First-principles data

compound, space group, functional, states at the Fermi level [per eV per atom]
HfPtZn2, "Cmcm, no. 63", r²SCAN, 0.28
AgCu3La2Sn4, "P-4m2, no. 115", r²SCAN, 0.35